{"compound": "orthorhombic Ti₂ClF₅", "space_group": "Amm2", "method": "DFT-HSE06", "calculated band-gap energy [eV]": 2.79}
{"compound": "hexagonal Hf₆NiTe₂", "space_group": "P6̄2m", "method": "DFT-r2SCAN", "heat of formation [eV atom⁻¹]": -0.50}
{"compound": "orthorhombic WO₂", "space_group": "Pbcn", "method": "DFT-r2SCAN", "elastic shear modulus [GPa]": 132, "Young's modulus E [GPa]": 345}
{"compound": "orthorhombic CrGeO₄", "space_group": "Pmn2₁", "method": "r2SCAN+U", "volumetric mass density [g/cm^3]": 5.55, "decomposition energy ΔEd (compound minus competing phases) [meV atom⁻¹]": 14, "DOS(EF) [per eV per atom]": 0.09}
{"compound": "Y3C6S2", "space_group": "P-3m1", "method": "DFT-r2SCAN", "heat of formation [eV atom⁻¹]": -0.79}
{"compound": "orthorhombic K₄CoO₂I", "space_group": "Immm", "method": "DFT-r2SCAN", "volumetric mass density [g/cm^3]": 2.45, "decomposition energy ΔEd (compound minus competing phases) [meV atom⁻¹]": 116, "atomization energy per atom [eV atom⁻¹]": 3.10, "DOS(EF) [per eV per atom]": 0.23}
{"compound": "MnGeP₂ chalcopyrite", "method": "DFT-HSE06", "net magnetization [Bohr magnetons per atom]": 0.00}
{"compound": "cubic KTl₂LuF₆", "space_group": "Fm3̄m", "method": "DFT-HSE06", "heat of formation [eV atom⁻¹]": -2.95}
{"compound": "tetragonal GdNbIr₂Sb₂", "space_group": "I4̄2d", "method": "DFT-r2SCAN", "net magnetization [Bohr magnetons per atom]": 0.00}
{"compound": "monoclinic TaIr₂B₂", "space_group": "Cc", "method": "DFT-PBE", "cell volume per atom [Å³/atom]": 11.7}
{"compound": "hexagonal CsBaF₃", "space_group": "P6₃/mmc", "method": "DFT-r2SCAN", "cell volume per atom [Å³/atom]": 28.0}
{"compound": "tetragonal Cu₂SiO₄", "space_group": "I4₁/a", "method": "BEEF-vdW", "volumetric mass density [g/cm^3]": 4.38}